First-principles data

Si0.5Ge0.5(001)-2×1:H (termination intact outside the reaction site), band of the symmetric Ge-H stretch of GeH3 bonded to Si (2 modes per cell) at the reacting site after the step Ge2H6(g) → GeH3* + GeH3* (at the two atoms of one dimer (bare Si and bare Si)), lateral cell size 2.5 nm² by rev-vdW-DF2 (remark: not checked against measurements; the product may have lower forms) -> infrared intensity (per cell, field normal to the surface) 55 km/mol
polar orthorhombic (Pca21) HfO2 with Ag on 6.25% of the cation sites and compensating vacancies on 4.69% of the O sites, zero stress, single Hf30Ag2O61 SQS, single domain, axis 1 ∥ long axis, axis 3 ∥ P (fluorite reference) by DFT-PBEsol (remark: not checked against measurements) -> elastic constant C11 308 GPa, elastic constant C22 353 GPa, elastic constant C33 370 GPa, elastic constant C23 127 GPa, elastic constant C13 119 GPa, elastic constant C12 140 GPa
diffusion of the interstitial B along the Σ7 (321)[-111] symmetric tilt grain boundary in CsCl-type NiAl by DFT-PBEsol (remark: not checked against measurements) -> migration barrier (along [-111]) 1.05 eV, migration barrier (along [1-45]) 2.29 eV, migration barrier in the easiest direction minus the bulk's 0.90 eV, migration barrier in the easiest direction minus the bulk's, plus the segregation energy -1.82 eV
clean Co(0001), surface Co atom (bonded to 9 Co, and to N and 2 Si of the adsorbate; level with the adsorbate-free surface's top heavy atom) beside intact adsorbed trisilylamine, adsorbate coverage of 1.19 per nm² by r2SCAN ΔSCF on r2SCAN+rVV10 geometries (remark: its lab check passed, but had no case like this; at best metastable, as a reacted form is lower; about the mean of a spin-split line) -> core-level Co 2p3/2 binding-energy shift (relative to the substrate's own line) 0.04 eV, initial-state part of the Co 2p3/2 shift (relative to the substrate's own line) 0.08 eV, final-state (screening) part of the Co 2p3/2 shift (relative to the substrate's own line) -0.04 eV
hydroxylated bixbyite Y2O3(111) (3.1 bridging OH nm⁻²), reaction O-H* + AlMe3 → O-AlMe2* + CH4 (first ligand exchange), 1.94 nm² slab cell by r2SCAN+rVV10 -> length of the new Al-O bond in the product 1.88 Å
amorphous In-Ga-Zn oxide (In:Ga:Zn = 3:1:1), O atom (bonded to 2 In, 1 Ga and 1 Zn; 3.74 Å from the defect) at interstitial H (charge -1; as H on metal; nearest metals Zn at 1.7 Å, In at 1.8 Å, Zn at 2.8 Å, Ga at 3.1 Å and In at 3.2 Å) by LAK on r2SCAN geometries (remark: such values missed their lab check; a learned potential made the glass; usually not the lowest form at this charge) -> quadrupole coupling C_Q of ¹⁷O 3.94 MHz
gaseous CoMe(CO), name: carbonyl(methyl)cobalt by G0W0@ωB97X-D3(BJ)//ωB97X-D3(BJ) (remark: not checked against measurements) -> binding energy of occupied level 7 (counted from the highest, with levels of like energy grouped) 10.5 eV, binding energy of occupied level 8 (counted from the highest, with levels of like energy grouped) 11.0 eV, binding energy of occupied level 9 (counted from the highest, with levels of like energy grouped) 12.8 eV, binding energy of occupied level 10 (counted from the highest, with levels of like energy grouped) 12.8 eV, binding energy of occupied level 11 (counted from the highest, with levels of like energy grouped) 16.2 eV, binding energy of occupied level 12 (counted from the highest, with levels of like energy grouped) 16.3 eV
InN:Te (P6_3mc, N_Te = 4.5×10²⁰ cm⁻³, substitutional on 1.39% of the N sublattice), neutral dopants in a periodic supercell, undoped r2SCAN lattice parameters, without SOC by TASK on r2SCAN geometries (remark: not checked against measurements) -> Fermi level above the conduction band edge 1.171 eV
beta-silicon nitride, (C_Si + Mg_Si) complex, charge -1, spin 1/2, about C1 symmetry, nucleus: Si with 4 N at 1.70 to 1.75 Å, 1.7 Å from the atom with the most spin by DD-PBE0 on HSE06 geometries -> net spin on the atom (in its Voronoi cell) 0.009 electrons
the reaction Pt(MeCp)(CH3)3* + H* → Pt(MeCp)(CH3)2* + CH4* on Pt(111) by r2SCAN+rVV10//rev-vdW-DF2 (remark: this method puts whole depositions too far uphill; an adsorbate's ring lies on the surface, and has nearly left its metal) -> reaction energy (each species adsorbed separately) -2.12 eV
ZrO2(-111) (monoclinic, hydroxylated, bridging OH at 4.5 nm⁻²), Cl atom (bonded to B, and to Zr of the surface; one of 2 alike) of intact adsorbed BCl3, adsorbate coverage of 0.75 per nm² by r2SCAN on r2SCAN+rVV10 geometries (remark: a bond of the surface opens) -> Bader charge of Cl (ground state) -0.71 e, Bader charge of Cl (with the core hole, counting its charge) 0.02 e, adsorbate's gain of Bader electrons with the core hole (which overstates the charge transfer) 0.17, range of the initial-state Cl 2p3/2 shifts over the like atoms (highest less lowest) 0.19 eV
O dangling bond (backed by one Si) with Cl in place of the O near the interface of SiO2 on Si0.75Ge0.25(001) strained to Si, d_int = 5.4 Å (in a-SiO2, from interface #1) by DFT-r2SCAN (remark: one site in one model; shallow levels aren't counted) -> stable charge across the gap of Si0.75Ge0.25 0.00 e
gaseous CF3SH, name: trifluoromethanethiol by G0W0@ωB97X-D3(BJ)//ωB97X-D3(BJ) (remark: not checked against measurements) -> binding energy of occupied level 9 (counted from the highest, with levels of like energy grouped) 20.7 eV, binding energy of occupied level 10 (counted from the highest, with levels of like energy grouped) 23.1 eV, binding energy of occupied level 11 (counted from the highest, with levels of like energy grouped) 25.3 eV, binding energy of occupied level 12 (counted from the highest, with levels of like energy grouped) 38.7 eV, binding energy of occupied level 13 (counted from the highest, with levels of like energy grouped) 41.3 eV
CCHCCH(O)CH2CH2CC adsorbed on Ir(100) by r2SCAN+rVV10//rev-vdW-DF2 (remark: the same calculation in rev-vdW-DF2 missed its lab check) -> formation energy (against CH4(g), H2O(g) and H2(g)) 7.63 eV
rhombohedral lanthanum aluminum oxide, silicon hopping between interstitial positions, path: the lowest for long-range travel, charge +4 by DFT-PBEsol (remark: rough, as the host's stress is far from linear; depends on the cell's size; a rival form or path lies close; not checked against measurements) -> lowest principal value of the saddle's elastic dipole less the ground state's orientation average (positive if it expands the crystal) -8.6 eV, middle principal value of the saddle's elastic dipole less the ground state's orientation average (positive if it expands the crystal) 4.9 eV, highest principal value of the saddle's elastic dipole less the ground state's orientation average (positive if it expands the crystal) 25.6 eV
a free-standing (111) film of 5 cation layers cut from cubic (fluorite, Fm-3m) CeO2, with 3 NH3 taken up on each face per 51 Å² cell by one-shot HSE06 on r2SCAN+rVV10 orbitals and geometries (remark: not checked against measurements) -> surface energy (mean of both faces, relative to the crystal and free NH3 at 0 K) 0.45 J/m2, energy relative to the bulk cubic (fluorite, Fm-3m) phase and free NH3 at 0 K 141.7 meV per cation, energy change from the bare film (per NH3 taken up, negative if favorable) -0.380 eV
nickel monosilicide (#62), randomly distributed substitutional Al on Si sites, mean over directions with stationary atoms, defect-to-lattice-site ratio 6.2:100, or 12% of the silicon positions by PBEsol + Kubo-Greenwood (remark: over 15% unsure, as the sampled cells differ; the extrapolation to zero broadening is over 20% unsure) -> residual resistivity 14.9 μΩ cm, residual resistivity per defect concentration 2.4 μΩ cm per % of sites
bare ZnO(10-10) in the wurtzite structure, ordered monolayer of the phosphonic acid C6H7O3P (R-PO(OH)2 → RPO3H* + H*, R = phenyl, H* on a surface anion), 2.39 molecules/nm², 2 per cell by optB88-vdW on rev-vdW-DF2 geometries (remark: not checked against measurements; protons moved, so the layer isn't quite the equation's product) -> reaction energy per molecule (from the uncoated surface and the gas, negative if favourable) -3.80 eV
a-InGaZnO4 (6.9 OH/nm²), band of the O-H stretch of OH bonded to Ga and In (2 modes per cell) at the reacting site before the step O-H* + O-AlCl2* → (O)2AlCl* + HCl (earlier: AlCl3 monomer binds at O-H and loses Cl as HCl), lateral cell size 1.2 nm² by DFT-PBEsol (remark: not checked against measurements; one small patch, and a learned potential made the glass; other bonds also changed, which the equation doesn't show; rough, from few k-points) -> infrared intensity (per cell, summed over both in-plane directions) 77 km/mol
amorphous In2O3, In atom (bonded to 5 O at 2.09 to 2.16 Å), defect-free, quenched sample 7 by DFT-r2SCAN (remark: such values missed their lab check, which had only other elements; a learned potential made the glass) -> quadrupole coupling C_Q of ¹¹⁵In 285 MHz, field-gradient asymmetry η 0.33
a-InGaO (In:Ga = 1:2), metal with the most spin at an O vacancy holding one H (charge 0; with one electron trapped on metals) by LAK on r2SCAN geometries (remark: not checked against measurements; a learned potential made the glass; the isotropic part lacks core polarization; such forms are almost never the stable ones; some sites may ionize in a larger cell) -> isotropic ¹¹⁵In hyperfine coupling (mean over 8 sites where that is In) 5537 MHz, isotropic ¹¹⁵In hyperfine coupling (lowest of 8 sites where that is In) 2413 MHz, isotropic ¹¹⁵In hyperfine coupling (highest of 8 sites where that is In) 9283 MHz, scatter (1σ) of the isotropic ¹¹⁵In hyperfine coupling (over 8 sites where that is In) 2577 MHz
single Bi adatom at a densely packed step edge of Au(100) by transition-state theory on PBEsol with r2SCAN+rVV10's prefactor (remark: the same calculation in r2SCAN+rVV10 missed its lab check on barriers) -> rate per path of hopping on the terrace (25 °C) 0.0082 s⁻¹, rate per path of hopping on the terrace (100 °C) 6.1 s⁻¹, rate per path of hopping on the terrace (250 °C) 11000 s⁻¹, rate per path of hopping on the terrace (400 °C) 750000 s⁻¹
RuTi (Pm-3m), F migration by the interstitial mechanism, at the highest saddle for diffusion in three dimensions, F next to 2 Ti and 3 Ru by DFT-r2SCAN -> shortest F-Ti distance 1.87 Å, shortest F-Ru distance 2.25 Å, distance of F from the nearest ideal Ti site 1.54 Å, length of F's hop 2.17 Å
a-InZnO (In:Zn = 1:5), O atom (bonded to 4 Zn; 3.22 Å from the defect) at an O vacancy (charge +2; the missing O was bonded to 4 Zn; nearest metals Zn at 2.0 Å, Zn at 2.1 Å, Zn at 2.3 Å, Zn at 2.5 Å and Zn at 3.3 Å) by HSE06 on r2SCAN geometries (remark: such values missed their lab check; a learned potential made the glass; includes a lasting rearrangement of the glass) -> quadrupole coupling C_Q of ¹⁷O -2.30 MHz